Computed values

DFT (r2SCAN) gives Zr8C3As2N3 in P-3m1, trigonal a states at the Fermi level of 0.21 per eV per atom.
DFT (r2SCAN) gives BaLaF6 in P-1, triclinic an electron density of states mass of 16 m_e, an effective density of conduction states at 300 K of 1.6e+21 per cm³, a distance to the next conduction band of its spin of 0.00 eV, a hole mass of 12 m_e, a hole density of states mass of 9.0 m_e and an effective density of valence states at 300 K of 6.8e+20 per cm³.
r²SCAN shifted to the HSE06 gap predicts that Li2RuCdH6 in Cm, monoclinic has a refractive index at 589 nm (at 28° from b) of 1.78, a refractive index at 589 nm (at 33° from a) of 1.78 and a refractive index at 589 nm (at 3° from c) of 2.07.
r²SCAN+rVV10 gives C30H22Cl4CuN8O4 in P-1, triclinic a Curie Weiss temperature of -0.37 K.
DFT (r2SCAN) predicts that Ho4O4(BO3)Cl in P21/c, monoclinic has a volume of 13.7 Å³ per atom.
r²SCAN+U predicts that Li3Cu4NiO8 in C2/m, monoclinic has a states at the Fermi level of 0.28 per eV per atom.
DFT (r2SCAN) predicts that Ni14RuGe in Amm2, orthorhombic has a volume of 11.0 Å³ per atom.
DFT (r2SCAN) gives NiIr2Cu in P4mm, tetragonal (remark: metallic, and in good metals electrons carry most of the heat) a bulk over shear modulus of 1.96, a longitudinal sound speed of 5.02 km/s, a transverse sound speed of 2.77 km/s, a mean sound speed of 3.08 km/s, a Debye temperature of 393 K and a minimum lattice thermal conductivity of 1.1 W/(m K).